DFT results

| compound | system | method | remark | result |
|---|---|---|---|---|
| breaking of the Zr-O bond in a cluster model of ZrO₂, Zr(OH)₃-OZr(OH)₃, on reaction with H₂PO₄⁻ in the aqueous phase | 3 further explicit waters, etchant at 1 mol/L, a path on which the metal first binds the new group | ωB97M-V/SMD//B3LYP-D4 | this method missed its lab check; includes the metal's uptake of water; the metal may hold too few waters; forms with a further bridge, which can be much lower, were left out | E_el(TS1) − E_el(separated reactants) for Zr–O bond formation with H transfer -137.9 kJ mol⁻¹; ΔE_elec of Int1 (incoming non-aqua ligand coordinated to the metal, bond not yet cleaved) relative to infinitely separated reactants -201.4 kJ mol⁻¹; ΔE(TS2, H transfer) relative to separated reactants -165.7 kJ mol⁻¹; relative electronic energy of TS3 (Zr-O scission, separated reactants set to zero) -143.7 kJ mol⁻¹ |
| aqueous cleavage of the Si-Sb bond of SiH2(OH)-SbH2 (a cluster model of antimony-doped silicon) by F⁻ with NH4⁺ | 3 further explicit waters, etchant at 1 mol/L, its parts already together, associative path | ωB97M-V/SMD//B3LYP-D4 | this method missed its lab check; the vibrations don't confirm a saddle | ΔE_elec of TS1 (Si-F formation) vs. separated reactants -19.5 kJ mol⁻¹ |
| Ge–H cleavage of GeH(GeH₃)₂-H by NH₂O⁻ (germanium cluster model, aqueous) | 3 further explicit waters, etchant at 1 mol/L, associative path | ωB97M-V/SMD//B3LYP-D4 | this method missed its lab check; no saddle was found, so a constrained structure stands in for it | ΔE_elec of TS1 (Ge-O formation) vs. separated reactants 20.6 kJ mol⁻¹ |
| aqueous-phase reaction in which the HO₂⁻ anion oxidizes the Si-H bond of a Si(SiH₃)₃-H cluster used to model silicon | no further explicit waters, etchant at 1 mol/L, multistep oxidation | ωB97M-V/SMD//B3LYP-D4 | this method missed its lab check; no saddle was found, so a constrained structure stands in for it; with so few waters the separated reactants lie too high, so the etchant seems too reactive | ΔE_elec of TS1 (Si-O formation) vs. separated reactants -21.3 kJ mol⁻¹ |
| the aqueous cleavage of the Ge-Ge bond of GeH2(GeH3)-GeH3 (a cluster model of germanium) by OH⁻ | 6 further explicit waters, etchant at 1 mol/L, direct path with no adduct | ωB97M-V/SMD//B3LYP-D4 | this method missed its lab check; no saddle was found, so a constrained structure stands in for it | electronic energy of the first transition state relative to the separated reactants (Ge-O forms and Ge-Ge breaks) 33.5 kJ/mol |
| the aqueous cleavage of the Si-O bond of Si(OH)3-OGa(OH)2(H2O) (a cluster model of a silicate of Ga) by water (helped by H3PO4) | 3 further explicit waters, etchant at 1 mol/L, associative path | ωB97M-V/SMD//B3LYP-D4 | this method missed its lab check; includes the metal's uptake of water; the metal may hold too few waters; forms with a further bridge, which can be much lower, were left out | relative electronic energy of TS1 (Si–O formation and 2 H transfers, separated reactants taken as zero) -44.4 kJ mol⁻¹; relative electronic energy of the adduct intermediate (separated reactants set to zero) -79.0 kJ mol⁻¹; electronic energy of the silicon–oxygen bond cleavage transition state (TS2) referenced to the infinitely separated reactants -54.4 kJ mol⁻¹ |
| oxidation of the Si–H bond in the silicon cluster model Si(SiH₃)₂(OH)–H by aqueous H₂O₂ | 3 further explicit waters, etchant at 1 mol/L, multistep oxidation | ωB97M-V/SMD//B3LYP-D4 | this method missed its lab check | E_el(TS1) − E_el(separated reactants) for Si–O bond formation with H transfer 18.0 kJ mol⁻¹; relative electronic energy of the adduct intermediate (separated reactants set to zero) 17.1 kJ mol⁻¹; ΔE(TS2) relative to separated reactants, H-O formation with Si-H and O-O cleavage and H transfer 68.4 kJ mol⁻¹ |
| the aqueous cleavage of the Si-O bond of Si(CH2SiH3)(OH)2-OSiH3 (a cluster model of a low-k film or a silane's monolayer) by HF2⁻ | 3 further explicit waters, etchant at 1 mol/L, associative path | ωB97M-V/SMD//B3LYP-D4 | this method missed its lab check | ΔE_elec of TS1 (Si-F formation) vs. separated reactants -21.6 kJ mol⁻¹; relative electronic energy of the adduct intermediate (separated reactants set to zero) -37.2 kJ mol⁻¹; electronic energy of TS2 (Si-O bond cleavage and H transfer) relative to the separated reactants -14.5 kJ mol⁻¹ |